DFT results

β-trisilicon tetranitride, N vacancy neighboring O incorporated on the N sublattice, at N sites with 3 Si neighbors (average 1.73 Å) and 3 Si neighbors (average 1.74 Å), spin moment 1 μB in the +1 charge state and 0 μB in the 0 charge state | HSE06 + one-dimensional multiphonon theory (remark: one charge is never the lowest (negative U); depends on where the coupling is taken; such values missed their lab check badly, and real capture can be far faster) | direct MPE hole capture cross section at room temperature (initial charge 0): 5.6e-18 cm² | direct MPE hole capture cross section at 150 K (initial charge 0): 6.1e-18 cm² | direct MPE hole capture cross section at 450 K (initial charge 0): 6.6e-18 cm² | hole capture coefficient Cp at room temperature by direct multiphonon capture, initial charge state 0: 6.5e-11 cm³/s | local Arrhenius activation energy of the cross-section for capturing a hole at charge 0, near 300 K: 0.01 eV
rutile germanium(IV) oxide, Mo incorporated on the Ge sublattice, net magnetization 1 μB (q = +1), 2 μB (q = 0) | r2SCAN + one-dimensional multiphonon theory with HSE06 coupling (remark: other routes probably dominate; such values missed their lab check badly, and real capture can be far faster) | direct non-radiative multiphonon capture cross-section for electrons at room temperature, defect initially in charge state +1: 1.3e-22 cm²